crystal  symmetry  case  measured  method  calculated band gap [eV]
tetragonal Ge2ZrSnO6  I4mm, no. 107  at 6 GPa  -  HSE06@PBE  2.60
MgMnSe2  P-4m2  -  -  TPSS  2.27
α-SnS  -  -  band gap 1.09 eV (Pnma)  GW (G0W0 from PBE)  1.06
orthorhombic NbZrSiGe  Pmmm, no. 47  -  -  PW91  0.00